COH(ads) on CoSi2(110) with Co/Si termination
functional: rev-vdW-DF2
nearest surface Si distance from adsorbate C: 1.90 Å
nearest surface Co distance from adsorbate C: 2.05 Å
intra-adsorbate C–O bond length: 1.39 Å
intra-adsorbate O–H bond length: 0.98 Å

C2H5(ads) on NiSi(111) with Ni/Si termination
functional: rev-vdW-DF2
nearest surface Si distance from adsorbate C: 1.91 Å
intra-adsorbate C–H bond length: 1.10 Å
C–C bond length in the adsorbate: 1.53 Å

CHCHCHC on Si-terminated C54-TiSi2(111)
functional: rev-vdW-DF2
remark: the surface itself rearranges
nearest surface Si distance from adsorbate C: 1.82 Å
nearest surface Ti distance from adsorbate C: 2.25 Å
C–C bond length in the adsorbate: 1.42 Å
intra-adsorbate C–H bond length: 1.09 Å

atomic C adsorbed on Si-terminated hexagonal MoSi2(10-11)
functional: rev-vdW-DF2
nearest surface Si distance from adsorbate C: 1.85 Å
nearest surface Mo distance from adsorbate C: 2.30 Å

CH adsorbed on Si-terminated PtSi(011) (axes b < a < c)
functional: rev-vdW-DF2
remark: the surface itself rearranges
nearest surface Si distance from adsorbate C: 1.85 Å
nearest surface Pt distance from adsorbate C: 2.31 Å
intra-adsorbate C–H bond length: 1.10 Å